Simulation summary

Q: What does binary-encounter-Bethe (BEB) theory on Hartree-Fock orbitals with an ωB97M-V threshold give for gaseous TiI3 (name: titanium triiodide) (remark: not checked against measurements; its ionization threshold is unsure)?
A: The total electron-impact ionization cross section at 10 eV is 0.0507 Å².